Computed values

1. GeSi4 (R3m), -1% uniaxial strain along [0001]: GGA-PBE strain-induced change in total energy 1.136 meV/atom, uniaxial stress σ (positive in tension) -1.700 GPa
2. BaCaZr2O6 (P4/mmm), at 12 GPa: GGA-PBE calculated VBM–CBM gap 3.33 eV
3. CoNi4Si10 (R-3m), -2.25% uniaxial strain along [0001]: GFN1-xTB (tight binding) V/N 14.5 Å^3/atom
4. Ga3AlAs3Sb (Pm): GFN1-xTB (tight binding) (remark: without LO-TO splitting) highest optical phonon frequency at Γ 321 cm⁻¹
5. Ba2BiPbS6 (C2/m): SevenNet-l3i5 (machine-learned potential) minimum optical phonon frequency ω_min at the Γ point (imaginary modes negative) -40.95 cm⁻¹
6. sodium pertechnetate (NaTcO4) (I41/a), at 3 GPa: PET-OMat-S (machine-learned potential) V/N 13.4 Å^3/atom
7. Li2ScTaCo4 (R-3m): rSCAN electronic density of states near the Fermi level (within about 0.2 eV) 0.684 states/eV per atom
8. Sr2HfNbO6 (P4/mmm): SCAN electronic density of states near the Fermi level (within about 0.2 eV) 0.228 states/eV per atom
9. LaY4As5 (R-3m): DFT-LDA electronic density of states near the Fermi level (within about 0.2 eV) 0.130 states/eV per atom
10. FePb2TaO6 (Fm-3m), -1% uniaxial strain along [001]: GGA-PBE (remark: not the ground state) magnetic moment per atom 0.48 Bohr magnetons per atom
11. In5GaNAs5 (Cm), -0.75% uniaxial strain along [001]: PET-OMat-S (machine-learned potential) V/N 25.9 Å^3/atom
12. Ag3Cu4Al3 (P3m1), +3% biaxial strain in the (0001) plane: r²SCAN electronic density of states near the Fermi level (within about 0.2 eV) 0.236 states/eV per atom, mean in-plane stress σ∥ (positive = tensile) 4.695 GPa
13. In5AlPSb5 (Cm): DFT-LDA minimum distance from P to its nearest neighbors 2.552 Å, longest P bond length in the first coordination shell 2.621 Å
14. Ca2ZrTiO6 (Pmm2): DFT-LDA (remark: doubtful) mh* (harmonic average over directions) 1.706 mₑ
15. GaAlP2 (P3m1), +1.5% uniaxial strain along [11-20], other dimensions held: MS2 CBM effective mass 0.40 mₑ
16. manganese phosphorus trisulfide (MnPS3) (C2/m): HSE calculated VBM–CBM gap 2.76 eV; vs observed: optical gap = 3.0 eV (monoclinic)